Simulation summary

r2SCAN gives TiSi2 in No. 63 (C49-type, axis setting a < c < b) a QTAIM atomic charge of Ti surrounded by 10 Si of 1.21 e, a net Bader atomic charge of Si, site with 4 Si plus 4 Ti nearest neighbors of -0.46 e and a net Bader atomic charge of Si, site with 2 Si plus 6 Ti nearest neighbors of -0.75 e.